First-principles data

Crystal; Case; Theory; Remark; Initial-state contribution to the Ga 1s binding energy shift from the average over Ga atoms in the defect-free film [eV]; Initial-state chemical shift of the Ga 1s XPS binding energy from the same atom's defect-free value [eV]
a-InGaZnO4 (low density, 5.53 g/cc); "Ga atom (bonded to 4 O; 3.52 Å from the defect) at an O vacancy holding one H (charge +1; as H on metal; the missing O was bonded to 3 In and 1 Ga; nearest metals Ga at 1.9 Å, In at 2.5 Å, In at 2.5 Å, In at 2.6 Å and Ga at 3.3 Å)"; r²SCAN; "not checked against measurements; a learned potential made the glass; without the cell's charged background, about 0.2 eV higher per unit of positive charge; with the core hole its sign may differ"; -0.32; 0.01